Calculated properties

With DFT-HSE06, we obtain for Mg on Si's site next to Sc on Si's site in 4H-SiC in P63mc (4H polytype, charge +1, spin 2, on the hexagonal site of Si and the quasi-cubic site of Si, about Cs symmetry, nucleus: Si with 4 C at 1.86 to 1.89 Å, 5.98 Å from the atom with the most spin, mean of 2 alike) (remark: the ground state is unsure; the isotropic part lacks core polarization) a principal ²⁹Si hyperfine value (smallest in size) of 7.02 MHz, a principal ²⁹Si hyperfine value (middle in size) of 8.24 MHz and a principal ²⁹Si hyperfine value (largest in size) of 8.57 MHz.